Computed values

1. amorphous SiO2 with 4.1 OH/nm², HfCl4 adsorbed on a full inhibitor layer of HCOOH (bound by HCOOH + OH* → CHO2* + H2O; 4.1 per nm²), 1.45 nm² supercell, gas pressure 10 Pa: transition-state theory on r²SCAN+rVV10 (remark: not checked against measurements; one patch of a glass that a learned potential made; the slab has a lower form; with estimated vibrations) log10 of the fractional coverage of physisorbed or chemisorbed intact molecules in equilibrium with the gas at 250 °C, not counting reactions -1.4
2. Ru (0001), bare, tricarbonyl(trimethylenemethane)ruthenium adsorbed, 1.01 nm² supercell, gas pressure 10 Pa: transition-state theory on optB88-vdW//r²SCAN+rVV10 (remark: not checked against measurements; the adsorbed molecule has a nearly broken bond) log10 of the fractional coverage of physisorbed or chemisorbed intact molecules in equilibrium with the gas at 250 °C, not counting reactions 0.0
3. bare Mo(110), benzaldehyde adsorbed, 1.12 nm² cell, gas at 10 Pa: transition-state theory on optB88-vdW//r²SCAN+rVV10 (remark: not checked against measurements) log10 of the fractional coverage of physisorbed or chemisorbed intact molecules in equilibrium with the gas at 250 °C, not counting reactions 0.0
4. a-Si3N4 with 4.3 NH2/nm² and 4.3 NH/nm², HfCl4 adsorbed on a full inhibitor layer of pivalic acid (bound by tBuCOOH + NH2* → C5H9O2* + NH3; 3.4 per nm²), less one molecule per cell,, 1.16 nm² supercell, gas pressure 10 Pa: transition-state theory on rev-vdW-DF2//r²SCAN+rVV10 (remark: not checked against measurements; one patch of a glass that a learned potential made; the slab has a lower form; with estimated vibrations) log10 of the fractional coverage of physisorbed or chemisorbed intact molecules in equilibrium with the gas at 250 °C, not counting reactions -4.7
5. amorphous Al2O3 with 7.2 OH/nm², H2 adsorbed on a full inhibitor layer of acetylacetone (enol) (bound by Hacac + OH* → C5H7O2* + H2O; 3.6 per nm²), 1.11 nm² supercell, gas pressure 10 Pa: transition-state theory on rev-vdW-DF2//r²SCAN+rVV10 (remark: r2SCAN+rVV10 missed its lab check on layers' densities and losses; one patch of a glass that a learned potential made; the slab has a lower form) log10 of the fractional coverage of physisorbed or chemisorbed intact molecules in equilibrium with the gas at 250 °C, not counting reactions -8.0
6. amorphous HfO2 with 6.7 OH/nm², hexamethyldisilazane adsorbed, 1.19 nm² supercell, gas pressure 10 Pa: transition-state theory on r²SCAN+rVV10 (remark: not checked against measurements; one patch of a glass that a learned potential made) log10 of the fractional coverage of physisorbed or chemisorbed intact molecules in equilibrium with the gas at 250 °C, not counting reactions -5.0
7. W (110), bare, tricarbonyl(trimethylenemethane)ruthenium adsorbed on a full inhibitor layer of pyridine (bound by pyridine → C5H4N* + ½ H2; 4.7 per nm²), 1.48 nm² supercell, gas pressure 10 Pa: transition-state theory on r²SCAN+rVV10 (remark: not checked against measurements; with estimated vibrations) log10 of the fractional coverage of physisorbed or chemisorbed intact molecules in equilibrium with the gas at 250 °C, not counting reactions -9.7
8. NH2/NH3-terminated AlN(0001), with NH2 on 3/4 and NH3 on 1/4 of the topmost Al atoms, aniline adsorbed, 1.00 nm² supercell, gas pressure 10 Pa: transition-state theory on rev-vdW-DF2//r²SCAN+rVV10 (remark: not checked against measurements; the polar slab has an unscreened field) log10 of the fractional coverage of physisorbed or chemisorbed intact molecules in equilibrium with the gas at 250 °C, not counting reactions -7.9
9. bare TiN(100), bis(cyclopentadienyl)dihydridomolybdenum adsorbed on a full inhibitor layer of aniline (bound by aniline → C6H6N* + ½ H2; 4.5 per nm²), 1.78 nm² cell, gas at 10 Pa: transition-state theory on optB88-vdW//r²SCAN+rVV10 (remark: not checked against measurements; its electronic state is in doubt; with estimated vibrations) log10 of the fractional coverage of physisorbed or chemisorbed intact molecules in equilibrium with the gas at 250 °C, not counting reactions -7.7
10. Cu (111), bare, (dimethylamino)trimethylsilane adsorbed, 0.88 nm² supercell, gas pressure 10 Pa: transition-state theory on r²SCAN+rVV10 log10 of the fractional coverage of physisorbed or chemisorbed intact molecules in equilibrium with the gas at 250 °C, not counting reactions -5.4